At the r2SCAN level, TlSO3Cl [R-3m, #166] shows a per-atom electron population of the occupied Tl(6s) states of 2.0, a VBM-referenced center of mass of the occupied Tl 6s partial DOS of -1.87 eV, a per-atom electron population of the occupied Tl(6p) states of 0.4, a VBM-referenced center of mass of the occupied Tl 6p partial DOS of -3.03 eV, a per-atom electron population of the occupied S(3p) states of 1.5 and a VBM-referenced center of mass of the occupied S 3p partial DOS of -5.77 eV.
According to r2SCAN, Pt5B2 [C2/c, #15] has a per-atom electron population of the occupied Pt(5d) states of 8.9, a mean energy of the filled platinum 5d states measured from the Fermi level of -3.66 eV, a per-atom electron population of the occupied B(2p) states of 2.5 and a mean energy of the filled boron 2p states measured from the Fermi level of -5.64 eV.
At the r2SCAN level, ZnIrTi [P-3m1, #164] shows a per-atom electron population of the occupied Ti(3d) states of 3.0, a mean energy of the filled titanium 3d states measured from the Fermi level of -2.89 eV, a per-atom electron population of the occupied Ir(5d) states of 8.1, a mean energy of the filled iridium 5d states measured from the Fermi level of -3.66 eV, a per-atom electron population of the occupied Zn(3d) states of 10 and a mean energy of the filled zinc 3d states measured from the Fermi level of -7.84 eV.
According to r2SCAN, GaPd5As [P4/mmm, #123] has a per-atom electron population of the occupied As(4s) states of 1.5, a mean energy of the filled arsenic 4s states measured from the Fermi level of -12.50 eV, a per-atom electron population of the occupied As(4p) states of 3.5 and a mean energy of the filled arsenic 4p states measured from the Fermi level of -4.92 eV.
According to r2SCAN, AgCu4U [F-43m, #216] has a per-atom electron population of the occupied Ag(4d) states of 9.7 and a mean energy of the filled silver 4d states measured from the Fermi level of -5.27 eV.
At the r2SCAN level, BiBa2SbO6 [Fm-3m, #225] shows a per-atom electron population of the occupied Ba(5p) states of 5.9, a VBM-referenced center of mass of the occupied Ba 5p partial DOS of -12.14 eV, a per-atom electron population of the occupied Bi(6s) states of 1.7, a VBM-referenced center of mass of the occupied Bi 6s partial DOS of -8.07 eV, a per-atom electron population of the occupied Bi(6p) states of 1.2 and a VBM-referenced center of mass of the occupied Bi 6p partial DOS of -4.89 eV.
At the r2SCAN level, K2LiAlH6 [R-3m] shows a per-atom electron population of the occupied K(3p) states of 6.0, a VBM-referenced center of mass of the occupied K 3p partial DOS of -13.11 eV, a per-atom electron population of the occupied Al(3p) states of 2.2, a VBM-referenced center of mass of the occupied Al 3p partial DOS of -2.90 eV, a per-atom electron population of the occupied H(1s) states of 1.4 and a VBM-referenced center of mass of the occupied H 1s partial DOS of -2.19 eV.
At the r2SCAN level, AlGaAg2O4 [I-4, #82] shows a per-atom electron population of the occupied Al(3p) states of 0.7, a VBM-referenced center of mass of the occupied Al 3p partial DOS of -4.06 eV, a per-atom electron population of the occupied O(2p) states of 5.1 and a VBM-referenced center of mass of the occupied O 2p partial DOS of -3.24 eV.
According to r2SCAN+rVV10, CsAuAl2Br8 [R-3] has a per-atom electron population of the occupied Cs(5p) states of 6.0, a VBM-referenced center of mass of the occupied Cs 5p partial DOS of -7.48 eV, a per-atom electron population of the occupied Au(5d) states of 9.9, a VBM-referenced center of mass of the occupied Au 5d partial DOS of -1.66 eV, a per-atom electron population of the occupied Al(3p) states of 1.6 and a per-atom electron population of the occupied Br(4p) states of 5.4.
According to r2SCAN+rVV10, palladium dibromide [C2/c, #15] has a per-atom electron population of the occupied Pd(4d) states of 8.9, a VBM-referenced center of mass of the occupied Pd 4d partial DOS of -2.01 eV, a per-atom electron population of the occupied Br(4p) states of 5.2 and a VBM-referenced center of mass of the occupied Br 4p partial DOS of -2.94 eV.
At the r2SCAN level, TiLaTeO6 [P312, #149] shows a per-atom electron population of the occupied La(5d) states of 1.0, a mean energy of the filled lanthanum 5d states measured from the Fermi level of -5.36 eV, a per-atom electron population of the occupied La(4f) states of 0.2, a mean energy of the filled lanthanum 4f states measured from the Fermi level of -4.27 eV, a per-atom electron population of the occupied Ti(3d) states of 1.9 and a mean energy of the filled titanium 3d states measured from the Fermi level of -5.14 eV.
According to r2SCAN+U, BaSr7MnFe7O24 [R3m] has a per-atom electron population of the occupied O(2p) states of 5.1 and a mean energy of the filled oxygen 2p states measured from the Fermi level of -2.45 eV.
According to r2SCAN+rVV10, AmKSiS4 [P21, #4] has a per-atom electron population of the occupied S(3p) states of 4.7 and a VBM-referenced center of mass of the occupied S 3p partial DOS of -2.47 eV.
According to r2SCAN+U, Sr2NiRhO5 [Cc] has a per-atom electron population of the occupied Ni(3d) states of 8.1, a VBM-referenced center of mass of the occupied Ni 3d partial DOS of -3.76 eV, a per-atom electron population of the occupied Rh(4d) states of 7.1, a VBM-referenced center of mass of the occupied Rh 4d partial DOS of -2.98 eV, a per-atom electron population of the occupied O(2p) states of 5.1 and a VBM-referenced center of mass of the occupied O 2p partial DOS of -2.97 eV.
At the r2SCAN level, CuMn2Se2S2 [F-43m] shows a per-atom electron population of the occupied Cu(3d) states of 9.6, a mean energy of the filled copper 3d states measured from the Fermi level of -2.52 eV, a per-atom electron population of the occupied Mn(3d) states of 5.3, a mean energy of the filled manganese 3d states measured from the Fermi level of -3.65 eV, a per-atom electron population of the occupied Se(4p) states of 4.7 and a mean energy of the filled selenium 4p states measured from the Fermi level of -3.53 eV.
According to r2SCAN, Co3Ti4Y2N3 [C2/c, #15] has a per-atom electron population of the occupied N(2p) states of 4.1 and a mean energy of the filled nitrogen 2p states measured from the Fermi level of -4.88 eV.